formula  space group  system  theory  remark  result
bare CoSi2(111), ending in a Si-Co-Si trilayer  -  I atom (bonded to Co and Si of the surface) of reacted HI (split into I (on Co and Si) and H (on Co)), coverage 0.91 per nm²  PBEsol ΔSCF on r2SCAN+rVV10 geometries  not checked against measurements; other products may be lower  I 3d5/2 BE shift (after adding the work function of the surface without adsorbates, reference: I attached to H in HI vapor) -2.95 eV
Co substituting for Si at the coincidence interface of B20 CoSi(001) with bcc Ta(110)  -  interfacial area of 1.15 nm² per antisite, 6:15 surface-cell matching, rotated 1°, strains of 2.7% and -3.2% applied to Ta  r2SCAN meta-GGA  not checked against measurements; an idealized interface, with no sites tried inside the Ta; a lower structure may exist; the host has moments that may be an artifact; the interface was relaxed in a higher electronic state; the conductor would break within itself first  fracture-surface segregation energy of an antisite atom in CoSi, from a bulk substitutional site to the CoSi fracture surface, negative if bound -0.40 eV
elementary step COH* → OH* + C* over Rh(111) in the presence of 6.0 preadsorbed O* per nm²  -  A = 1.01 nm²  optB88-vdW//rev-vdW-DF2  the same calculation in rev-vdW-DF2 missed its lab check on clean surfaces' barriers  E_TS − E_IS, with the adsorbed reactant as initial state 1.94 eV; activation energy of the reverse reaction from the separately adsorbed products 0.80 eV; transition-state destabilisation relative to the clean surface, both energies referenced to the gas (positive = less stable) 0.41 eV
amorphous Al2O3 with 7.2 OH per nm²  -  reaction [C6H6N]* + Mo(cht)(CO)3 → [C6H6N]Mo(cht)(CO)2* + CO (Mo(cht)(CO)3 = tricarbonyl(cycloheptatriene)molybdenum) at a full inhibitor layer of aniline (bound by aniline + OH* → C6H6N* + H2O; 4.5 per nm²), 1.11 nm² cell  HSE06-D3(BJ)//r2SCAN+rVV10  not checked against measurements; from a constrained structure, not a true saddle; one patch of a glass that a learned potential made; the slab has a lower form  transition-state level, with the zero of energy at the separated reactants 5.34 eV; energy barrier with respect to the adsorbed state 5.97 eV
one Co atom on a substrate-free 1T-SnS2 single layer with an isolated S vacancy in the upper atomic plane of S  -  -  r2SCAN+rVV10  not checked against measurements  cross-layer diffusion barrier from the global-minimum site 2.29 eV
oxygen vacancy near the interface of a HfO2/SiO2 bilayer on (001)-oriented Si0.75Ge0.25 strained to the lattice parameter of Si  -  2.6 Å into the amorphous SiO2 from interface 1, the upper (001) face of Si0.75Ge0.25 against SiO2, total charge 0, reaction: among the atoms of Si-Si + H2, a step that breaks H-H and forms Hf-O, Si-H and Si-H  r2SCAN+rVV10 + transition-state theory with a kT/h prefactor  one path at one site in one model; a more direct path may be much lower; not checked against measurements  log10 of the ZPE-corrected reverse rate constant in s⁻¹ at 125 °C -33.8; log10 of the ZPE-corrected reverse rate constant in s⁻¹ at 400 °C -14.5
clean, dimerized Si0.5Ge0.5(100) with p(2x2) dimer buckling  -  surface Si atom (bonded to 3 Ge, and to Cl of the adsorbate; 0.5 Å below the adsorbate-free surface's top heavy atom) beside reacted SiHCl3 (split into Cl2HSi (on Ge) and Cl (on Si)), adsorbate coverage of 0.82 per nm²  r2SCAN on r2SCAN+rVV10 geometries  one random arrangement of the alloy; other products may be lower  ground-state q_Bader(Si) 0.93 e; Si Bader charge (core-hole state, incl. hole charge) 0.11 e
substitutional Se on the W site in freestanding 2H-WSe2 monolayer  -  -  rev-vdW-DF2  -  ground-state charge for electron chemical potential at midgap 0.00 e
gas-phase reaction Al(CH3)3 + SiH3NHSiH3 → Al(N(SiH3)2)(CH3)2 + CH4  -  second reactant: a molecular model of an imide bridge; surface modeled: silicon nitride  ωB97X-D3(BJ)  -  length of the reacting Al–C bond in the first reactant 1.96 Å; Mayer bond order of the first reactant's reacting aluminum–carbon bond 1.05; Al Hirshfeld charge (first reactant) 0.59 e; length of the hydrogen–nitrogen bond that reacts in the second reactant 1.01 Å; Mayer bond order of the reacting H-N bond in the second reactant 0.91
SiHCl3/Mo3Si(110) (Si-terminated)  -  -  optB88-vdW//rev-vdW-DF2  the same calculation in rev-vdW-DF2 missed its lab check  surface binding energy of the adsorbate, E_b (negative if bound) -0.56 eV; energy of formation from HCl(g), SiH4(g) and H2(g) -3.06 eV
gaseous ScFCl2  -  name: dichlorofluoroscandium  ωB97X-D3(BJ)  -  Sc–F interatomic distance 1.820 Å; distance from central Sc to ligand Cl 2.283 Å; bond angle ∠(Cl–Sc–Cl) 122 deg; θ(Cl–Sc–F) 119 deg
a-InZnO (In:Zn = 1:3)  -  O atom (bonded to 1 In and 3 Zn; 3.42 Å from the defect) at an O vacancy holding one H (charge +1; as H on metal; the missing O was bonded to 1 In and 3 Zn; nearest metals Zn at 2.0 Å, Zn at 2.0 Å, In at 2.4 Å, Zn at 2.4 Å and Zn at 3.2 Å)  r2SCAN meta-GGA  such values missed their lab check; a learned potential made the glass  C_Q (e²qQ/h) of ¹⁷O 2.04 MHz; EFG asymmetry parameter η 0.25
amorphous InGaZnO4  -  metal with a share of the trapped electrons at an O vacancy (charge 0)  HSE06 ΔSCF on r2SCAN geometries  not checked against measurements; a learned potential made the glass; some sites may ionize in a larger cell; some sites include a lasting rearrangement of the glass  mean In 3d core-level binding-energy shift over the 8 sites bonded to 5 O (relative to the In mean in the defect-free film) -0.46 eV; mean Zn 2p core-level binding-energy shift over 23 Zn sites (relative to the Zn mean in the defect-free film) -0.05 eV; lower end of the range of Zn 2p binding-energy shifts ΔE_b at 23 Zn sites (zero at the Zn mean of the film without defects) -0.89 eV; highest zinc 2p binding-energy shift among the 23 sites occupied by zinc, with that element's mean in the defect-free film taken as zero 0.65 eV; site-to-site variation (1σ) in the Zn 2p core-level shift across the 23 sites where the atom in question is Zn 0.38 eV; mean Zn 2p core-level binding-energy shift over the 3 sites bonded to 2 O (relative to the Zn mean in the defect-free film) 0.23 eV
amorphous In2O3  -  In atom (bonded to 6 O at 2.13 to 2.26 Å), defect-free quenched configuration #4  r2SCAN meta-GGA  such values missed their lab check, which had only other elements; a learned potential made the glass  QCC C_Q for In-115 118 MHz; EFG asymmetry parameter η 0.88
gaseous Rh(PF3)4  -  name: tetrakis(trifluorophosphine)rhodium  binary-encounter-Bethe (BEB) theory on Hartree-Fock orbitals with an ωB97M-V threshold  not checked against measurements; Hartree-Fock's electronic state may differ from DFT's  Maxwellian electron-impact ionization rate coefficient at T_e = 2 eV 2.8e-16 m³/s; Maxwellian electron-impact ionization rate coefficient at T_e = 3 eV 2.1e-15 m³/s; Maxwellian electron-impact ionization rate coefficient at T_e = 5 eV 1.5e-14 m³/s; Maxwellian electron-impact ionization rate coefficient at T_e = 10 eV 1e-13 m³/s
a-HfO2 with a surface OH coverage of 6.7 per nm²  -  reaction [C5H7O2]* + Hf(NMe2)4 → NMe2* + [C5H7O2]Hf(NMe2)3* (Hf(NMe2)4 = tetrakis(dimethylamido)hafnium) at a full inhibitor layer of acetylacetone (enol) (bound by Hacac + OH* → C5H7O2* + H2O; 3.3 per nm²), in-plane cell area 1.19 nm², pressure of the gas 10 Pa  transition-state theory on HSE06-D3(BJ)//r2SCAN+rVV10  not checked against measurements; a product has no bond to the surface, and might desorb; from a constrained structure, not a true saddle; one patch of a glass that a learned potential made; with estimated vibrations  log k_b (base 10, backward reaction, s⁻¹) at 250 °C -4.9
NMe3 adsorbed on bare β-Mo2N(001)  -  not dissociated, surface concentration 0.69E14 cm-2  r2SCAN+rVV10  the surface is metastable, as it has a lower form  net QTAIM charge of the adsorbate -0.01 e; adsorbate-induced work function change -0.64 eV
aqueous Si–Si hydrolysis of the silicon model cluster SiH(SiH3)F–SiH3  -  in neat water with 3 additional explicit waters, associative route  ωB97M-V/SMD//B3LYP-D4  this method missed its lab check  ΔG‡ component at 25 °C from the electronic energy in vacuum 112.9 kJ/mol; continuum solvation contribution to ΔG‡ at 25 °C -54.0 kJ/mol; ΔZPE‡ at 25 °C -9.3 kJ/mol; thermal correction to ΔH‡ at 25 °C (ZPE not included) 0.4 kJ/mol; −TΔ‡S (25 °C) 41.4 kJ/mol
SiH2I adsorbed on Mo/Si-terminated tetragonal MoSi2(110)  -  -  rev-vdW-DF2  some starts fell apart, so it may be short-lived  d(Si_ads–Mo_surf), shortest 2.51 Å; d(I_ads–Mo_surf), shortest 2.91 Å; internal Si-H bond length of the adsorbate 1.51 Å; internal Si-I bond length of the adsorbate 2.81 Å
orthorhombic CaPdCd  Pnma  r²SCAN geometry, b < a < c setting  LAK + Boltzmann transport with a constant mean free path  not checked against measurements  relative resistivity change in a transverse magnetic field (orbital effect, averaged over three axes, B times mean free path of 100 T nm) 3.5 %; relative resistivity change in a transverse magnetic field (orbital effect, averaged over three axes, B times mean free path of 1000 T nm) 64 %; orbital Δρ/ρ (B ∥ I, three-axis average, Bℓ = 100 T nm) 1.8 %; orbital Δρ/ρ (B ∥ I, three-axis average, Bℓ = 1000 T nm) 27 %
Zn-doped antipolar orthorhombic Pbca ZrO2 with 3.12% Zn on the cation sites and 1.56% charge-compensating O vacancies on the O sites  -  fully relaxed, single Zr31ZnO63 SQS  HSE06 on r2SCAN+rVV10 geometries  not checked against measurements  total energy difference with respect to the polar Pca2_1 polymorph -2.8 meV per formula unit
phosphorus substituting for copper at the Σ5 (310)[001] symmetric tilt grain boundary in θ-CuAl2  -  on a Cu site at a distance of 1.3 Å from the grain boundary plane, 1 solute atom per 0.91 nm² of boundary  r2SCAN meta-GGA  not checked against measurements; the solute relaxes over 1 Å off that site  E_seg relative to a substitutional site in bulk CuAl2 (negative if bound) -0.46 eV
gas-phase protolysis Mo(CH2CHCH2)Cp(CO)2 + HCOOH → Mo(CH2CHCH2)(HCOO)(CO)2 + CpH  -  -  PW6B95-D3(BJ)//ωB97X-D3(BJ)  the same calculation in ωB97M-V missed its lab check on activation energies; part of the path wasn't followed, so the barrier may be higher  enthalpic barrier at 298 K from infinitely separated reactants along the singlet reaction path 149.5 kJ/mol
gas-phase dissociative ionization e⁻ + ZnMe(NiPr2) → ZnMe⁺ + NiPr2 + 2 e⁻  -  -  PBE0-D3(BJ)//ωB97X-D3(BJ)  not checked against measurements  thermochemical threshold E_th(0 K) 10.25 eV
interstitial hydrogen in amorphous indium zinc oxide (In:Zn = 1:1)  -  -  HSE06 (relaxed in HSE06)  a learned potential made the glass; not checked against measurements; some of its traps are shallow in r2SCAN, and may ionise in a larger cell  site-to-site standard deviation of the energy difference between the OH configuration with two adjacent trapped electrons and the hydride configuration (q = -1) 0.54 eV
amorphous multicomponent oxide with In, Ga and Zn cations in a mole ratio of 1:1:4  -  Ga atom (bonded to 4 O; 3.26 Å from the defect) at an O vacancy holding two H (charge 0; as two H on metals; the missing O was bonded to 1 Ga and 2 Zn; nearest metals Zn at 1.8 Å, Zn at 1.9 Å, Ga at 2.4 Å, Zn at 3.3 Å and Ga at 3.3 Å)  r2SCAN meta-GGA  not checked against measurements; a learned potential made the glass; with the core hole its sign may differ  initial-state Ga 1s core-level shift (CLS) from the mean Ga binding energy in the defect-free film -0.01 eV; initial-state Ga 1s core-level binding energy shift relative to the same atom in the defect-free structure 0.05 eV
the reaction CH3C* → CH3* + C* on Al/Rh-terminated RhAl(110)  -  -  RPBE//rev-vdW-DF2  -  E_TS − E_IS, with the adsorbed reactant as initial state 2.25 eV
gas-phase reaction BiH2(OiPr) → BiH + iPrOH  -  -  PBE0-D3(BJ)  not checked against measurements; spin-orbit coupling is treated only roughly  ΔH(298 K) of reaction 0.7 kJ/mol; reaction entropy at 298 K and 1 bar 139 J/(mol K)
zinc-blende GaAs  F-43m  Cu on Ga's site next to O on As's site, in its lowest form at each charge  HSE06 hybrid DFT  -  lowest eigenvalue of the elastic dipole tensor in charge state 0 (positive for lattice expansion) -16.0 eV; median of the three elastic dipole tensor eigenvalues for the defect with charge 0 (positive when the crystal tends to expand) -9.5 eV; largest principal value of the elastic dipole tensor in charge state 0 (positive for lattice expansion) -1.1 eV
180° domain wall of (010) orientation in Hf0.125Zr0.875O2 in its polar orthorhombic Pca2_1 structure  -  tetragonal pattern uninterrupted at the wall, in-register polar layers, 216-site random-alloy model, one configuration only  r2SCAN+rVV10  not checked against measurements; a lower form on the path isn't counted  σ_DW 341 mJ/m²; mean barrier for the wall to move one step, held flat (with oxygen staying in its cation tetrahedron) 19 mJ/m²
LaF3 (0001) surface  -  reaction La* + 3 F* + 2 HBr(g) → La vacancy + LaFBr2(g) + 2 HF(g) at a top La atom (originally bonded to 9 F), cell area 1.33 nm²  rev-vdW-DF2//r2SCAN+rVV10  r2SCAN+rVV10 missed its lab check on which materials etch  overall ΔE per removed atom 5.42 eV
amorphous multicomponent oxide with In, Ga and Zn cations in a mole ratio of 3:1:2  -  Zn atom (bonded to 5 O at 1.91 to 2.31 Å), defect-free quenched configuration #1  r2SCAN with semicore states  such values missed their lab check; a learned potential made the glass; the sign means little, as η is near 1  ⁶⁷Zn C_Q -15.1 MHz